Calculated properties

DFT (PBEsol) run on Mg4AuGa [I422] finished: lowest zone-center optical phonon frequency (negative if imaginary) = 91.15 cm⁻¹
DFT (PBEsol) run on In4AlGaP4Sb2 [P1] (remark: doubtful: the gap is so narrow that the bands may be crossed or inverted) finished: calculated E_g^dir = 0.132 eV
PET-MAD-S 1.6 (machine-learned potential) run on BeHg2Te3 (beryllium mercury telluride) [P3m1, #156] finished: single-crystal elastic constant C44 = 16.02 GPa, ν_H = 0.330, polycrystalline longitudinal elastic wave velocity v_l = 3.025 km s⁻¹, v_t (polycrystal) = 1.524 km s⁻¹, θ_D from elastic constants = 161.8 K
HSE06 hybrid DFT run on In3AlP2Sb2 [P3m1, #156], in the Ga3AlP2Sb2 lattice finished: calculated band gap = 0.35 eV
HSE06 hybrid DFT run on Hf2CSb [P6_3/mmc, #194] finished: average volume per atom = 17.3 Å^3/atom
DD-r2SCANH run on CdZn5S6 (cadmium zinc sulfide) [P-4m2, #115] finished: calculated band gap = 3.56 eV
r2SCAN meta-GGA run on YSeO3F [P21/m], +1.5% uniaxial strain along [100] finished: lowest zone-center optical phonon frequency (negative if imaginary) = 49.00 cm⁻¹, mean clamped-ion dielectric constant = 2.806, directionally averaged long-wavelength refractive index = 1.675
r2SCAN+D3(BJ)-ATM run on B6NP5 [Pmm2, #25] finished: heat of formation = -0.42 eV/atom
LAK run on WMoSi2 (tungsten molybdenum silicide) [P4mm, #99] finished: electronic DOS in a window of about ±0.2 eV centered on the Fermi energy = 0.294 states/eV per atom, avg. Fermi velocity v_F = 4.300 10⁵ m/s
DFT (PBEsol) run on n = 3 Ruddlesden–Popper Sr4Ti3O10, +1.6% biaxial strain parallel to (110) finished: strain energy per atom = 6.185 meV per atom, average in-plane normal stress (+ tensile, − compressive) = 4.835 GPa
r2SCAN meta-GGA run on BaPt3Ga2 intermetallic [P6/mmm, #191] finished: heat of formation = -0.90 eV/atom
HSE06 hybrid DFT run on BaCa4Cd intermetallic [P4/mmm, #123], +3% biaxial strain parallel to (001) finished: electronic DOS in a window of about ±0.2 eV centered on the Fermi energy = 0.891 states/eV per atom, average in-plane normal stress (+ tensile, − compressive) = 0.486 GPa
DFT (PBEsol) run on Mg4AsPN6 [Cm, #8] finished: static relative permittivity = 9.2
DFT (PBEsol) run on TiMoCN [P-3m1] finished: heat of formation = -0.80 eV/atom
HISS run on Be2Nb intermetallic [P6/mmm, #191] finished: θ_D from elastic constants = 785.5 K
PET-MAD-S 1.6 (machine-learned potential) run on AgZr4InC2 (silver zirconium indium carbide) [P-6m2, #187] finished: heat of formation = -0.71 eV/atom